Computed values

La3Bi2Se, (10-10) film, about 12 Å thick (on the ordered crystal's own axes), with Sb for the outermost Bi | DFT (LDA) | electronic DOS in a window of about ±0.2 eV centered on the Fermi energy: 0.682 states/eV per atom
Nb4VGe3(100) surface [I4/mcm], 10.0 Å thick layer | DFT-r2SCAN | electronic DOS in a window of about ±0.2 eV centered on the Fermi energy: 0.772 states/eV per atom
Sc2Zr2N3 [C2/m] | HISS+SOC | electronic DOS in a window of about ±0.2 eV centered on the Fermi energy: 0.253 states/eV per atom
Y3PTe2, (10-10) film, about 11 Å thick (on the ordered crystal's own axes) | HISS | electronic DOS in a window of about ±0.2 eV centered on the Fermi energy: 0.444 states/eV per atom
TiW3 [Fm-3m] | DFT-HSE06 | electronic DOS in a window of about ±0.2 eV centered on the Fermi energy: 0.672 states/eV per atom | mean Fermi velocity ⟨v_F⟩: 6.750 10⁵ m/s
Mg2Au3Bi [P4/mmm] | HSE12s | electronic DOS in a window of about ±0.2 eV centered on the Fermi energy: 0.328 states/eV per atom
Ca2Au2Al [C2/c] | DFT-HSE06 | electronic DOS in a window of about ±0.2 eV centered on the Fermi energy: 0.448 states/eV per atom
ScIrCoIn [F-43m], (110) surface, 4.4 Å film | vdW-DF (remark: doubtful) | electronic DOS in a window of about ±0.2 eV centered on the Fermi energy: 1.086 states/eV per atom
Ti3Ru2Au [P4/mmm] | DFT-PBEsol | electronic DOS in a window of about ±0.2 eV centered on the Fermi energy: 0.786 states/eV per atom
dinickel silicide (Ni2Si) [P-62m], (10-10) facet, 5.5 Å thick layer | HSE03 | electronic DOS in a window of about ±0.2 eV centered on the Fermi energy: 0.357 states/eV per atom
TiTa8 [I4/mmm] | r2SCAN-L | electronic DOS in a window of about ±0.2 eV centered on the Fermi energy: 1.546 states/eV per atom
Co5Pt6Cu, (010)-oriented slab, approximately 11 Å in thickness, {110}-oriented in the parent tetragonal frame, nickel in place of the outermost cobalt | HISS (remark: doubtful: the run may have ended in a false, metastable or unconverged electronic or spin state) | electronic DOS in a window of about ±0.2 eV centered on the Fermi energy: 0.235 states/eV per atom | spin polarization around the Fermi energy: -10.75 %
BaCaSb [P4/nmm] | DFT-PBEsol | electronic DOS in a window of about ±0.2 eV centered on the Fermi energy: 1.603 states/eV per atom
HfPtSi2(010) surface [Pmn2_1], 5.7 Å thick layer | DFT-PBEsol (remark: doubtful) | electronic DOS in a window of about ±0.2 eV centered on the Fermi energy: 0.432 states/eV per atom
HfFePtAl(110) surface [F-43m], 6.6 Å thick layer | DFT-HSE06 (remark: doubtful) | electronic DOS in a window of about ±0.2 eV centered on the Fermi energy: 0.297 states/eV per atom
Ta2Pt(101) surface [I4/mcm], 12.0 Å thick layer | DFT (LDA) | electronic DOS in a window of about ±0.2 eV centered on the Fermi energy: 0.933 states/eV per atom